Q: What does LAK on r2SCAN geometries give for an O atom (neighbours Zn at 2.00 Å (which has 4 O), In at 2.09 Å (4 O), Zn at 2.11 Å (4 O), In at 2.30 Å (6 O); 2.69 Å from the defect) at an O vacancy (charge +2; the missing O was bonded to 2 In and 2 Zn; nearest metals Zn at 2.1 Å, In at 2.2 Å, In at 2.3 Å, Zn at 2.4 Å and Zn at 3.2 Å) in amorphous In-Ga-Zn oxide (In:Ga:Zn = 5:1:6) (remark: such values missed their lab check; a learned potential made the glass; the sign means little, as η is near 1)?
A: The ¹⁷O C_Q is 2.76 MHz and the EFG asymmetry parameter η is 0.91.

Q: What does LAK on r2SCAN geometries give for an O atom (bonded to 1 In and 2 Ga; 2.39 Å from the defect) at interstitial H (charge -1; as a hydroxyl; nearest metals Ga at 2.6 Å, Ga at 2.6 Å, Ga at 2.7 Å, Ga at 2.8 Å and Ga at 3.0 Å) in amorphous In-Ga oxide (In:Ga = 1:5) (remark: such values missed their lab check; a learned potential made the glass; metals trap two of the electrons, and in HSE06 such forms are almost never as stable as charge +1; includes a lasting rearrangement of the glass)?
A: The ¹⁷O C_Q is 5.55 MHz.